Computed values

a collision-limit estimate on CCSD(T)//PBE0-D3(BJ) with Lindemann falloff predicts that the gas-phase reaction HfCpCl3 → HfCpCl2 + Cl (remark: not checked against measurements) has a log10 of the upper limit to the rate constant in s⁻¹ at 300 °C in 100 Pa of N₂ of -27.7.
DD-r2SCAN predicts that Ta at an interstitial site in α-Al₂O₃ (R3̄c) (net spin 1 μB at charge 0 and 2 μB at charge -1, in a metastable form at charge 0) (remark: one charge is never the lowest (negative U); the spin is unsure; such values missed their lab check) has a Franck–Condon shift dFC in charge state 0, from the geometry of charge state -1 of 2.29 eV.
HSE06 + transition-state theory with a kT/h prefactor predicts that an As dangling bond (backed by two Ga and one Al) near the interface of Al2O3 on As-terminated GaAs(001) (1.0 Å into the GaAs from interface 2, the lower As-terminated (001) face of GaAs against Al2O3, total charge 0, reaction: As-H → bare As + H on a nearby anion) (remark: one path at one site in one model; not checked against measurements) has a log10 kf (kf in s⁻¹, ZPE-corrected) at 125 °C of -9.4, a log10 kf (kf in s⁻¹, ZPE-corrected) at 400 °C of 0.0, a common logarithm of the zero-point-corrected back-reaction rate in s⁻¹ at 125 °C of 7.9 and a common logarithm of the zero-point-corrected back-reaction rate in s⁻¹ at 400 °C of 10.2.
r2SCAN predicts that substitutional P on the As site at the Ga core of the Lomer edge dislocation in As1 Ga1 (F4̄3m) (Burgers vector 1/2⟨110⟩, line along ⟨110⟩, glide plane (001), core structure: 5/7 ring, one defect per 16.0 Å of line) (remark: this method missed its lab check in Si; the crystal between the cell's cores is strongly sheared) has a defect–dislocation interaction energy, attraction counted as positive, Fermi energy 0.24 eV above the valence band edge of 0.20 eV and a defect–dislocation interaction energy, attraction counted as positive, Fermi energy 0.37 eV above the valence band edge of 0.20 eV.
HSE06 predicts that an O atom (bonded to 2 Si at 1.63 to 1.64 Å with an angle of 125°; 2.5 Å from the defect's centre; 1.1 Å into the amorphous SiO2 from the interface) at interstitial H (charge +1; 1.4 Å into the Si0.75Ge0.25 from the interface) in a stack of Si₀.₇₅Ge₀.₂₅(110)/SiO₂ heterostructure with the Si₀.₇₅Ge₀.₂₅ epitaxially strained to Si (remark: one small model of the interface) has a ground-state O partial charge from intrinsic atomic orbitals of -0.89 e.
LAK on r2SCAN geometries gives a Ga atom (neighbours O at 1.89, 1.93, 1.95, 2.01 and 2.28 Å; H at 1.77 Å; nearest metal Ga at 2.97 Å; 1.77 Å from the defect) at interstitial H (charge -1; as H on metal; nearest metals Ga at 1.8 Å, In at 1.9 Å, Ga at 2.2 Å, Ga at 3.2 Å and Ga at 3.3 Å) in amorphous In-Ga-Zn oxide (In:Ga:Zn = 1:4:1) (remark: such values missed their lab check; a learned potential made the glass; usually not the lowest form at this charge; includes a lasting rearrangement of the glass) a ⁷¹Ga quadrupole coupling constant (C_Q) of 17.0 MHz and an asymmetry parameter η of the electric field gradient tensor of 0.45.
harmonic transition-state theory on rev-vdW-DF2 gives the reaction Si2H6* → SiH3SiH2* + H* on Si-terminated CoSi2(111) precovered with 2.7 (Cp) per nm² (1.49 nm² cell) (remark: this method missed its lab check on clean surfaces' barriers; the barrier may be far too high, as the path may not begin at the reactant's lowest pose; the layer rearranges into a higher form than its reference, and a lower one may exist; the search may have missed a lower arrangement of the layer; DFT didn't follow the whole path) a log10 kf(200 °C) in s⁻¹ of 4.2, a log10 kf(300 °C) in s⁻¹ of 5.5, a log10 kf(400 °C) in s⁻¹ of 6.4 and a log10 of the probability of reaction per impinging gas molecule at 300 °C, provided the layer does not block it of -6.7.
r2SCAN predicts that an O atom (bonded to 2 Ga and 1 Zn; 2.58 Å from the defect) at an O vacancy (charge 0; the missing O was bonded to 3 Ga; nearest metals Ga at 1.4 Å, Ga at 1.6 Å, Ga at 2.0 Å, Ga at 2.8 Å and Zn at 3.1 Å) in amorphous ternary oxide containing gallium and zinc in a mole ratio of 5 to 1 (remark: not checked against measurements; a learned potential made the glass; with the core hole its sign may differ) has an O 1s BE shift (initial state only) vs. mean O BE of the defect-free film of -0.49 eV and an initial-state contribution to the O 1s binding energy shift, referenced to the same atom with no defect present of 0.11 eV.
r2SCAN+rVV10 gives wurtzite GaN with 33.3% Lu on the cation sublattice ((0001) film at -1% biaxial strain, one quasi-random Ga32Lu16N48 cell, uniform polarization reversal through the layered hexagonal structure) (remark: not checked against measurements) a ferroelectric switching barrier of 395.3 meV per formula unit, an energy of the polarization-reversed state with respect to the starting state, for a fixed dopant arrangement of 1.7 meV per formula unit and a spontaneous polarization Ps (half the switched charge along c) of 116.6 μC cm⁻².
r2SCAN on PBEsol geometries gives randomly distributed Ni_Al substitutional defects in Al (Fm3̄m) (2.9 per 100 lattice sites) an estimated relative weight of Al states in the Fermi-level PDOS of 82 % and an estimated relative weight of Ni states in the Fermi-level PDOS of 18 %.
ωB97M-V/SMD//B3LYP-D4 predicts that the aqueous cleavage of the Ge-Ge bond of Ge(OH)-Ge at a corner of a ten-atom cage cut from germanium and capped with H, as on a (111) face (a cluster model of germanium) by water (3 further explicit waters, in pure water, associative path) (remark: this method missed its lab check) has a reactant-complex free energy at 25 °C, referenced to the free reactants of 10.7 kJ/mol, a free-energy difference at 25 °C (first intermediate, an adduct, minus separated reactants) of 136.3 kJ/mol, a ΔG of the second intermediate vs. separated reactants (bond broken, new group bound to the center, 25 °C) of 139.5 kJ/mol, a G(Int3) − G(separated reactants) at 25 °C (Int3: bond cleaved, new group on the centre) of 136.0 kJ/mol and a relative Gibbs energy of the post-reaction complex (25 °C, separated reactants as zero) of 21.6 kJ/mol.
transition-state theory on RPBE//r2SCAN+rVV10 predicts that the etch step (*NH)2(*O)Si(OH) + HF(g) + H2O(g) → (*NH)(*O)SiF(OH) + *NH2 + H2O(g) (HF breaking the Si-N back bond, with H2O as the proton's relay) on amorphous Si2N2O with 1.7 NH2, 3.4 OH and 3.4 NH per nm² (at the Si that starts bonded to O at 1.62, O at 1.66, N at 1.70 and N at 1.73 Å, whose 1.73 Å bond breaks, 1.18 nm² cell) (remark: r2SCAN+rVV10 missed its lab check on barriers; a higher saddle may lie on the way; its edge-sharing tetrahedra may be unusually reactive; one patch of a glass that a learned potential made; one site of one small amorphous model; the surface is metastable, as it has a lower form) has a log10 of the forward rate constant (s⁻¹) at 25 °C, starting from the adsorbed reactant of -16.3, a log10 of the forward rate constant (s⁻¹) at 250 °C, starting from the adsorbed reactant of -4.8 and a log10 of the forward rate constant (s⁻¹) at 600 °C, starting from the adsorbed reactant of 1.3.
optB88-vdW//rev-vdW-DF2 gives SiH₄ adsorbate on tetragonal MoSi₂(112) (Si termination) precovered with PF₃ at 4.0 nm⁻² (1.24 nm² cell) (remark: the same calculation in rev-vdW-DF2 missed its lab check on clean surfaces; the surface itself rearranges; the layer rearranges into a lower form than its reference; an adsorbed state may be short-lived; the layer has a lower arrangement that the search missed; the search may have missed a lower arrangement of the layer) an E_ads (negative if bound) of -0.42 eV and a ΔE_ads relative to the clean surface (positive = weaker adsorption) of -0.14 eV.
transition-state theory with Eckart tunneling on ωB97M-V//ωB97X-D3(BJ) gives the exchange reaction VOCl₃(g) + Al(C₂H₅)₃(g) → VO(C₂H₅)Cl₂(g) + Al(C₂H₅)₂Cl(g) (remark: not checked against measurements; a lower saddle may exist; one step's saddle wasn't found in DFT; overstated, as the saddle lies below the reactants) a log10 of the high-pressure-limit rate constant (cm³ molecule⁻¹ s⁻¹) at 100 °C of -14.7, a log10 of the high-pressure-limit rate constant (cm³ molecule⁻¹ s⁻¹) at 200 °C of -14.9, a log10 of the high-pressure-limit rate constant (cm³ molecule⁻¹ s⁻¹) at 300 °C of -15.1 and a log10 of the high-pressure-limit rate constant (cm³ molecule⁻¹ s⁻¹) at 400 °C of -15.1.
r2SCAN on HSE06 geometries gives a defect pair of a W-on-Hf substitution and a C-on-O substitution in monoclinic HfO₂ (P2₁/c) (charge -1, spin 1/2, on the O site with 4 Hf at a mean 2.20 Å, about C1 symmetry, nucleus: Hf with 6 O at 2.06 to 2.24 Å and 1 C at 2.29 Å, 3.53 Å from the atom with the most spin) a Voronoi spin population of the atom of -0.006 electrons.
r2SCAN gives an In atom (bonded to 5 O and 1 H; to 5 O without the defect; 2.04 Å from the defect) at an O vacancy holding one H (charge -1; as H on metal; the missing O was bonded to 4 In; nearest metals In at 1.7 Å, In at 2.4 Å, In at 2.5 Å, In at 2.5 Å and Zn at 2.8 Å) in amorphous ternary oxide containing indium and zinc in a mole ratio of 2 to 1 (remark: such values missed their lab check, which had only other elements; a learned potential made the glass; it may ionize in a larger cell; metals trap two of the electrons, and in HSE06 such forms are almost never as stable as charge +1; includes a lasting rearrangement of the glass) a nuclear quadrupole interaction constant C_Q(¹¹⁵In) of 307 MHz and an asymmetry parameter η of the electric field gradient tensor of 0.42.
HSE06 on r2SCAN geometries predicts that an O atom (bonded to 3 Ga at 1.85 to 1.95 Å) in amorphous Ga-Zn oxide (Ga:Zn = 1:1) (defect-free, quenched sample 7) (remark: such values missed their lab check; a learned potential made the glass) has a ¹⁷O C_Q of 4.53 MHz.
HSE06 (partly with r2SCAN force constants) + T-matrix predicts that an As-on-Ga substitution in α-Ga₂O₃ (neutral) (remark: not checked against measurements) has a lowest resonant phonon-scattering frequency, sharp or broad, from the scattering phase shifts of 2.5 THz.
r2SCAN with HSE06 band edges predicts that Ag at an interstitial site in ordered ZnSe₀.₂₅S₀.₇₅ (P4̄3m) (an ordered alloy, with the pure elements as reservoirs) (remark: a lower state may be missing; not checked against measurements) has a defect formation enthalpy with the Fermi energy at midgap of 2.01 eV and a most stable charge state with the Fermi level at midgap of 1 e.
LAK ΔSCF on r2SCAN geometries gives a Zn atom (neighbours O at 2.01, 2.01 and 2.08 Å; H at 1.73 Å; nearest metal Zn at 3.05 Å; 1.73 Å from the defect) at an O vacancy holding one H (charge +1; as H on metal; the missing O was bonded to 2 In and 2 Zn; nearest metals Zn at 2.0 Å, In at 2.3 Å, In at 2.3 Å, Zn at 3.0 Å and Zn at 3.1 Å) in amorphous In-Ga-Zn oxide (In:Ga:Zn = 2:1:3) (remark: not checked against measurements; a learned potential made the glass; without the cell's charged background, about 0.2 eV higher per unit of positive charge) a Zn 2p chemical shift in binding energy, referenced to the average of all Zn sites in the defect-free film of 0.60 eV.
PW6B95-D3(BJ)//ωB97X-D3(BJ) predicts that the exchange reaction Ti(CH₃)₃I(g) + Al(CH₃)₃(g) → Ti(CH₃)₄(g) + Al(CH₃)₂I(g) (remark: not checked against measurements) has a 298 K reaction enthalpy of 30.6 kJ/mol.
PBEsol predicts that N diffusion along the Σ11 (113)[11̄0] symmetric tilt grain boundary in fcc Au (remark: the same calculation in r2SCAN missed its lab check) has an energy of substitutional N above the most favourable N configuration there of 0.35 eV and a relative energy of interstitial N, referenced to the most stable N state there of 0.00 eV.
LC-ωPBE-D3(BJ)/SMD//B3LYP-D4 gives oxidation of the Ge-H bond of Ge(GeH₃)₃-H (Ge cluster model) by H₂O₂(aq) with HCl(aq) (3 further explicit waters, etchant at 1 mol/L, its parts already together, one-step oxidation) (remark: this method missed its lab check) a reactant-complex free energy at 25 °C, referenced to the free reactants of 28.4 kJ/mol, a ΔGTS vs. isolated reactants (Ge–O + H–O formation, Ge–H + O–O scission, T = 25 °C) of 142.1 kJ/mol and a relative Gibbs energy of the post-reaction complex (25 °C, separated reactants as zero) of -356.1 kJ/mol.
r2SCAN+rVV10 gives one Nb atom on free-standing monolayer 1H-WS2 with O in place of one S of the upper face (where it lands from above) a QTAIM charge of Nb of 1.28 e, a Hirshfeld atomic spin moment, Nb of 1.67 μ_B, a total magnetization of 3 μ_B, a shortest Nb-O distance of 1.90 Å, a shortest Nb-S distance of 2.48 Å and a shortest Nb-W distance of 2.62 Å.
optB88-vdW//rev-vdW-DF2 gives the splitting of adsorbed MoF₅ into adsorbed MoF₄ and one fluorine adatom on Si-terminated Mo₃Si(110) with silicon predeposited at an areal density of 17.7 atoms/nm² (1.35 nm² cell) (remark: the same calculation in rev-vdW-DF2 missed its lab check on clean surfaces' barriers; the surface itself rearranges; the barrier may be too high, as the path starts above the reactants' lowest state; the search may have missed a lower arrangement of the layer; the barrier may be too low, as DFT didn't follow the whole path) an energy barrier for the surface reaction from the adsorbed initial state of 0.36 eV and an Ea,rev (from separately adsorbed products) of 0.88 eV.
HSE06 on r2SCAN+rVV10 geometries predicts that polar Pca2₁ HfO₂ containing Lu on 6.25% of cation sites together with compensating O-site vacancies on 1.56% of O sites ((001) film at 0% biaxial strain, one quasi-random Hf30Lu2O63 cell, uniform polarization reversal with the polar and spacer layers swapping roles) (remark: not checked against measurements) has a ferroelectric switching barrier of 61.9 meV per formula unit.
harmonic transition-state theory on r2SCAN+rVV10//rev-vdW-DF2 gives breakdown of Zn(C₂H₅)F already adsorbed on platinum (111) into ZnF* and C₂H₅* (remark: the same calculation in rev-vdW-DF2 missed its lab check on barriers; the saddle is mainly another motion than the bond's breaking) a log10 kf(200 °C) in s⁻¹ of 10.6, a log10 kf(300 °C) in s⁻¹ of 11.0, a log10 kf(400 °C) in s⁻¹ of 11.3, a common logarithm of the rate constant of the back reaction in s⁻¹ per site, at 300 °C and unit coverages of 0.2 and a log10 of the reactive sticking probability at 300 °C of 0.0.
r2SCAN+rVV10//rev-vdW-DF2 predicts that the dissociation of adsorbed H₂O into adsorbed OH and H on O-covered, Si-terminated tetragonal WSi₂(112) (14.5 O nm⁻²) (1.24 nm² cell) (remark: not checked against measurements; the surface itself rearranges; the layer rearranges into a higher form than its reference, and a lower one may exist; the layer rearranges into a lower form than its reference; the layer has a lower arrangement that the search missed; may include a further rebuilding of the surface) has a reaction energy with each species adsorbed separately of -1.23 eV.
r2SCAN+rVV10 predicts that a BaTiO₃-based perovskite alloy with 4 Ca on the Ba sublattice and 4 Hf on the Ti sublattice per 8 formula units (one quasi-random cell, stress-free, space group P1) (remark: not checked against measurements) has an effective coordination number (ECoN) of Ca of 7.6, a maximum deviation of calcium from its ideal crystallographic position of 0.57 Å, an average distance from Ti to its bonded neighbors of 1.939 Å, a shortest Ti–X bond (X = any bonded atom) of 1.795 Å, an effective coordination number (ECoN) of Ti of 5.1 and a maximum deviation of titanium from its ideal crystallographic position of 0.26 Å.
rev-vdW-DF2 predicts that SiBr₃ adsorbed on the Si-terminated Mo₅Si₃(110) surface (remark: this method missed its lab check) has an energy of formation from HBr(g), SiH₄(g) and H₂(g) of -3.68 eV.
r2SCAN on HSE06 geometries predicts that a defect pair of a Ge-on-Si substitution and a C-on-Si substitution in β-Si₃N₄ (charge -1, spin 1/2, about C1 symmetry, nucleus: N with 1 C at 1.44 Å and 2 Si at 1.75 to 1.76 Å, 1.44 Å from the atom with the most spin) (remark: in a test radical the isotropic part was over 25% off the all-electron value) has a ¹⁴N isotropic hyperfine coupling constant of -1.04 MHz and a dipolar hyperfine coupling T of ¹⁴N (A∥ = A_iso + 2T) of 2.64 MHz.
r2SCAN+rVV10 gives the ligand transfer F* + AlH(CH3)2 → H* + AlF(CH3)2, which hands H to a top Al atom (originally bonded to 6 F) on α-AlF₃(011̄2) at its sixfold-coordinated site (1.92 nm² cell) (remark: not checked against measurements) an adsorption energy E_ads prior to reaction, with negative values for exothermic adsorption of -2.55 eV, a reaction energy from the separated reactants to the separated products of 0.02 eV, an E(adsorbed products) − E(separated reactants) of -2.87 eV and an E_des(product) of 2.89 eV.